First-principles data

Task: estimate the TASK result for substitutional N on an O site near the amorphous HfO2/amorphous In2O3 interface (0.6 Å into the a-In2O3 from interface 1) (remark: one site in one model; the glass itself may hold the carrier; includes a wider rearrangement of the stack; the same calculation in HSE06 missed its lab check).
Answer: (+2/-1) charge transition level above the VBM of amorphous In2O3 1.56 eV